First-principles data

formula & symmetry & theory & B0 [GPa] \\
\hline
CaNi2O4 & Cmcm & r²SCAN & 183 \\